Computed values

thermal ALD of Rh on Rh(111) from RhCl3, then Al(CH3)3, doses: 10 Pa for 2 s then 100 Pa for 10 s, with 5 s purges
functional: a mean-field microkinetic model on r²SCAN+rVV10//rev-vdW-DF2 (worse than guessing on published processes)
remark: this model missed its lab check; the slab's lower magnetic state isn't used; no growth of Rh, with solid C favoured; that may be false, as this functional puts deposition too far uphill
net Rh atom uptake per ALD cycle at 100 °C: 0.00 atoms/nm²
net Rh atom uptake per ALD cycle at 200 °C: 0.00 atoms/nm²
net Rh atom uptake per ALD cycle at 300 °C: 0.00 atoms/nm²